Calculated properties

amorphous phase of InGaZnO4 (3 K/ps quench), O atom (bonded to 2 Ga and 2 Zn at 1.89 to 2.30 Å), defect-free, quenched sample 5 | r²SCAN (remark: such values missed their lab check; a learned potential made the glass) | oxygen-17 quadrupolar coupling C_Q: 3.42 MHz | asymmetry parameter η of the electric field gradient tensor: 0.30